Computed values

Q: What does r2SCAN meta-GGA give for ordered AuGaTe1.5Se0.5 in C2?
A: The maximum phonon frequency at Γ (simulation cell) is 215.4 cm^-1.

Task: estimate the r2SCAN meta-GGA result for RuCoGa2 in C2/m.
Answer: maximum phonon frequency at Γ (simulation cell) 290.8 cm^-1